Calculated properties

Calculations on TaLa4N5 [I4] with r2SCAN meta-GGA yield a width of the clear window above the lowest plasmon of 0.00 eV, a width of the hyperbolic range of photon energy of 0.00 eV, a chroma C* of 10, a lightness L* of 47.7, a redness a* of -1 and a yellowness b* of -10.
With r2SCAN+rVV10, we obtain for Y3LiTe4 [I4/mmm] a width of the clear window above the lowest plasmon of 0.00 eV, a width of the hyperbolic range of photon energy of 0.21 eV, a chroma C* of 15, a lightness L* of 46, a redness a* of -4 and a yellowness b* of -14.
With r2SCAN+rVV10, we obtain for MgSb3O6 [R-3] a width of the clear window above the lowest plasmon of 0.03 eV, a width of the hyperbolic range of photon energy of 0.28 eV, a chroma C* of 5, a lightness L* of 50, a redness a* of 4 and a yellowness b* of 2.
With r2SCAN+rVV10, we obtain for Ca3Bi2O [Cmcm] a width of the clear window above the lowest plasmon of 0.01 eV, a width of the hyperbolic range of photon energy of 2.22 eV, a chroma C* of 20, a lightness L* of 70, a redness a* of -6 and a yellowness b* of 19.